Q: What does DFT (r2SCAN) give for La2AsSe (P4/mmm)?
A: The density of states N(E) averaged over approximately E_F ± 0.2 eV is 0.386 states/eV per atom, the mean magnitude of the group velocity on the Fermi surface is 6.748 10⁵ m/s, the Voigt–Reuss–Hill shear modulus is 42.03 GPa, the E_VRH is 105.8 GPa, the elastic stiffness constant C11 is 126.1 GPa and the elastic stiffness constant C12 is 70.71 GPa.

Q: What does r2SCAN+rVV10 give for AgZr2Al (P4/mmm)?
A: The density of states N(E) averaged over approximately E_F ± 0.2 eV is 0.801 states/eV per atom and the mean magnitude of the group velocity on the Fermi surface is 3.630 10⁵ m/s.

Q: What does hybrid DFT (HSE06) give for Ca2Ga3Zn (Cm)?
A: The density of states N(E) averaged over approximately E_F ± 0.2 eV is 0.272 states/eV per atom.

Q: What does optB86b-vdW give for Ta2WMo (Fm-3m)?
A: The density of states N(E) averaged over approximately E_F ± 0.2 eV is 0.694 states/eV per atom and the mean magnitude of the group velocity on the Fermi surface is 6.987 10⁵ m/s.